At the rev-vdW-DF2 level, 1T-HfS₂ in No. 164 ((0001) in-plane biaxial strain of -0.75%) shows an energy relative to the unstrained structure of 1.454 meV/atom and a mean biaxial stress (tension positive) of -1.299 GPa.

According to PET-OMAD-S (machine-learned potential), Cs₃K₂AgSb₂ in No. 166 (-4.5% biaxial strain in (0001), no Poisson relaxation) (remark: without LO-TO splitting) has a maximum zone-center phonon frequency (no LO-TO splitting) of 179 cm-1.